{"formula": "Pb4ZnSnHg2Te8", "sg": "C2/m", "xc": "vdW-DF2", "remark": "doubtful: it includes the strain energy of another functional's geometry", "mixing energy relative to Pb₂SnHgTe₄ and Pb₂ZnHgTe₄ in the P2/m structure [meV/atom]": 3.070}